1. intermetallic VAu2 (No. 63): revPBE site-resolved spin magnetic moment of V 2.05 μB